{"formula": "ZrAt2Br", "sg": "No. 63", "xc": "r²SCAN+rVV10", "unscreened free-electron (Drude) plasma energy [eV]": 2.22, "lowest unscreened intraband plasma energy over electric-field directions [eV]": 0.57, "lowest bulk plasmon energy [eV]": 1.53, "threshold photon energy ħω_ib for interband absorption [eV]": 0.31, "width of the transparency window above the plasmon [eV]": 1.19, "fraction of incident sunlight absorbed by an opaque specimen [%]": 74}
{"formula": "CuSbOSe", "sg": "No. 39", "xc": "r2SCAN meta-GGA", "EFG Vzz (Cu) [×10²¹ V/m²]": -2.91, "asymmetry parameter of the electric field gradient at Cu": 0.89, "abs(CQ) for Cu [MHz]": 15.5, "Cu NQR frequency ν_NQR (highest line) [MHz]": 8.70, "EFG Vzz (Sb) [×10²¹ V/m²]": -20.8, "asymmetry parameter of the electric field gradient at Sb": 0.23}
{"formula": "Al2Ag", "sg": "No. 59", "xc": "r2SCAN meta-GGA", "ε2 at 0.5 eV excluding the intraband (Drude) term": 92, "ε2 at 0.75 eV excluding the intraband (Drude) term": 87, "ε2 at 1 eV excluding the intraband (Drude) term": 69, "ε2 at 1.25 eV excluding the intraband (Drude) term": 45, "ε2 at 1.5 eV excluding the intraband (Drude) term": 30, "ε2 at 2 eV excluding the intraband (Drude) term": 20}
{"formula": "RuMgTeO6", "sg": "No. 102", "xc": "r2SCAN meta-GGA", "B/G": 1.83, "longitudinal wave speed cL [km/s]": 7.56, "transverse speed of sound [km/s]": 4.25, "Debye-averaged speed of sound [km/s]": 4.73, "Debye characteristic temperature [K]": 636, "minimum lattice thermal conductivity [W/m-K]": 1.8}
{"formula": "Zn9Co2Y", "sg": "No. 141", "xc": "r2SCAN meta-GGA", "Fermi-level density of states [per eV per atom]": 0.35}
{"formula": "In4Ag2Ba", "sg": "No. 65", "xc": "r2SCAN meta-GGA", "ωp [eV]": 5.55, "RMS Fermi velocity [×10⁵ m/s]": 9.48, "interconnect figure of merit ρλ [×10⁻¹⁶ Ω m²]": 16.0, "plasma frequency along the direction where it is lowest [eV]": 3.59, "maximum Drude plasma frequency [eV]": 6.63, "figure of merit ρλ along the optimal transport axis [×10⁻¹⁶ Ω m²]": 11.9}
{"formula": "V4Au2CN", "sg": "P-3m1", "xc": "r2SCAN meta-GGA", "dNN(V–N) [Å]": 1.99, "dNN(V–C) [Å]": 2.00, "dNN(V–Au) [Å]": 2.81}
{"formula": "LiCm2OsO6", "sg": "P21/c", "xc": "r2SCAN meta-GGA", "dNN(Os–O) [Å]": 1.97, "dNN(Li–O) [Å]": 2.05, "minimum Cm–O interatomic distance [Å]": 2.32}
{"formula": "RhPd2Cs2S4", "sg": "No. 69", "xc": "r²SCAN+rVV10 shifted to the HSE06 gap", "calculated absorption onset relative to the band gap [eV]": 0.12, "direct optical absorption onset E_onset at 10 μm⁻¹ [eV]": 3.09, "α_direct at λ = 589 nm [per μm]": 0.70, "ideal solar cell efficiency η (thickness L = 0.5 μm, direct absorption) [%]": 25.4}
{"formula": "Ni2Cu", "sg": "I4/mmm", "xc": "r2SCAN meta-GGA", "ε2 at 0.5 eV excluding the intraband (Drude) term": 97, "ε2 at 0.75 eV excluding the intraband (Drude) term": 98, "ε2 at 1 eV excluding the intraband (Drude) term": 56, "ε2 at 1.25 eV excluding the intraband (Drude) term": 40, "ε2 at 1.5 eV excluding the intraband (Drude) term": 30, "ε2 at 2 eV excluding the intraband (Drude) term": 18}
{"formula": "Pd3Sr2P3", "sg": "No. 71", "xc": "r2SCAN meta-GGA", "shear elastic modulus [GPa]": 48.5, "E-modulus [GPa]": 125, "Poisson ratio (ν)": 0.29, "density [g/cm³]": 6.37, "bulk modulus (K) [GPa]": 98.3, "universal anisotropic index": 0.09}
{"formula": "CsTlCo2Cl8", "sg": "P-1", "xc": "r²SCAN+U+rVV10", "electron effective mass for density of states calculations [m₀]": 17, "300 K effective density of conduction-band states NC [cm^-3]": 1.7e+21, "gap to the next-higher conduction band in the same spin channel [eV]": 0.00, "hole eff. mass [m₀]": 8.7, "density of states effective mass of holes [m₀]": 8.4, "VB effective density of states at room temperature [cm^-3]": 6.1e+20}
{"formula": "Ga5Cu3Y2", "sg": "No. 115", "xc": "r2SCAN meta-GGA", "volume-normalized absorption cross section of a small nanosphere in water (400–700 nm) [μm²/μm³]": 17, "volume-normalized absorption cross section of a small nanosphere in water (700–1350 nm) [μm²/μm³]": 6.6}
{"formula": "Al2Ga3Sr3", "sg": "No. 63", "xc": "r2SCAN meta-GGA", "EFG Vzz (Al) [×10²¹ V/m²]": -0.56, "asymmetry parameter of the electric field gradient at Al": 0.71, "abs(CQ) for Al [MHz]": 2.00, "Al NQR frequency ν_NQR (highest line) [MHz]": 0.554}
{"formula": "Ag4Pt", "sg": "No. 12", "xc": "r2SCAN meta-GGA", "volume-normalized absorption cross section of a small nanosphere in water (400–700 nm) [μm²/μm³]": 26, "volume-normalized absorption cross section of a small nanosphere in water (700–1350 nm) [μm²/μm³]": 4.7}
{"formula": "PdCoHf2", "sg": "No. 12", "xc": "r2SCAN meta-GGA", "product of resistivity and electron mean free path along the least favourable axis [×10⁻¹⁶ Ω m²]": 33.8}
{"formula": "HfSc5Sb6", "sg": "No. 12", "xc": "r²SCAN+rVV10", "dNN(Hf–Sb) [Å]": 2.90, "dNN(Sc–Sb) [Å]": 2.92}
{"formula": "V4Cr", "sg": "R-3m", "xc": "r2SCAN meta-GGA", "number of electrons in occupied 3d states per V atom": 4.0, "centre of gravity of the occupied V 3d states with respect to the Fermi energy [eV]": -1.52, "number of electrons in occupied 3d states per Cr atom": 5.3, "centre of gravity of the occupied Cr 3d states with respect to the Fermi energy [eV]": -1.54}
{"formula": "CsTl2Zn2Cl7", "sg": "R32", "xc": "r²SCAN+rVV10", "EFG Vzz (Cs) [×10²¹ V/m²]": -9.46, "asymmetry parameter of the electric field gradient at Cs": 0.00, "abs(CQ) for Cs [MHz]": 0.784, "Cs NQR frequency ν_NQR (highest line) [MHz]": 0.168, "EFG Vzz (Tl) [×10²¹ V/m²]": -12.9, "asymmetry parameter of the electric field gradient at Tl": 0.00}
{"formula": "Zn3Cu3Rh2", "sg": "No. 47", "xc": "r2SCAN meta-GGA", "V/N [A^3/atom]": 13}
{"formula": "Sc2Se3O10", "sg": "No. 14", "xc": "r2SCAN meta-GGA", "me* at 6° from [101] [m₀]": 2.8, "me* along b [m₀]": 6.5, "effective mass of electrons at an angle of 22° to the crystallographic a axis [m₀]": 12}
{"formula": "Ga2SrH2", "sg": "No. 164", "xc": "r2SCAN meta-GGA", "shear elastic modulus [GPa]": 46.7, "E-modulus [GPa]": 107, "Poisson ratio (ν)": 0.15, "density [g/cm³]": 4.86, "bulk modulus (K) [GPa]": 47.9, "universal anisotropic index": 0.59}
{"formula": "MnTa2O6", "sg": "P2/c", "xc": "r²SCAN+U", "maximum spin moment within an atomic sphere [μ_B]": 4.18, "energy of the lowest competing magnetic order relative to the lowest altermagnetic order [meV per magnetic atom]": -1.2}
{"formula": "AgAu5Zn2", "sg": "Immm", "xc": "r2SCAN meta-GGA", "ε1 at 633 nm": -16, "imaginary part of the relative permittivity at 633 nm": 11}